| crystal | space group | case | functional | result |
|---|---|---|---|---|
| ordered TiSi0.625Ge0.375 | P2/m, no. 10 | - | GGA-PBEsol | density of states within about 0.4 eV of the Fermi energy 0.572 states/eV per atom |
| ordered In0.5Ga0.5Se | P-3m1, no. 164 | ultrathin sheet, 2 layers | DFT-LDA | calculated minimum vertical band gap 1.066 eV |